Simulation summary

crystal  space group  case  functional  remark  result
a-InGaO (In:Ga = 1:1)  -  Ga atom (bonded to 5 O; 3.00 Å from the defect) at an O vacancy with one H 2.6 Å away (charge -1; as H on metal; the missing O was bonded to 2 In and 1 Ga; the metals nearest to the vacant site are Ga at 1.6 Å, In at 1.9 Å, In at 2.0 Å, Ga at 3.6 Å and In at 3.7 Å)  r²SCAN  such values missed their lab check; a learned potential made the glass; metals trap two of the electrons, and in HSE06 such forms are almost never as stable as charge +1  ⁷¹Ga quadrupole coupling constant (C_Q) 10.6 MHz; EFG tensor asymmetry 0.44
C  Fd-3m  B on C's site next to Be on C's site, in its lowest form at each charge  HSE06  -  ΔE_form at ε_vol = -1.5% (hydrostatic), q = -1, EF at VBM 256 meV; ΔE_form at ε_vol = +1.5% (hydrostatic), q = -1, EF at VBM -257 meV; formation energy relative to the unstrained crystal at -2% biaxial strain in the (001) plane, most stable orientation, defect charge -1, Fermi energy at the valence band edge 392 meV; formation energy relative to the unstrained crystal at +2% biaxial strain in the (001) plane, most stable orientation, defect charge -1, Fermi energy at the valence band edge -905 meV; change in defect formation energy at -1% strain under uniaxial stress along [110] for charge state -1, most favorable orientation, Fermi level at the VBM 20 meV; change in defect formation energy at +1% strain under uniaxial stress along [110] for charge state -1, most favorable orientation, Fermi level at the VBM -271 meV
diffusion of the pair of substitutional Cl and a vacancy on Al sites along the Σ11 (113)[1-10] symmetric tilt grain boundary in L12 Al3Sc  -  -  r²SCAN  not checked against measurements; a lower path may exist  diffusion barrier along [1-10] 1.84 eV; diffusion barrier along [33-2] 2.10 eV; lowest-direction migration energy relative to bulk 0.24 eV; migration barrier in the easiest direction minus the bulk's, plus the segregation energy -0.84 eV
a-InGaZnO (In:Ga:Zn = 10:1:1)  -  O atom (neighbours Ga at 2.03 Å (which has 5 O), In at 2.11 Å (6 O), In at 2.16 Å (6 O)), defect-free, quenched sample 6, rearranged to a lower form, 1 eV broadening, energy scale calibrated to ZnO's measured peak  LAK with a full core hole on r2SCAN geometries  such values missed their lab check; a learned potential made the glass  5th peak energy in O K-XANES (of 5 peaks) 546.2 eV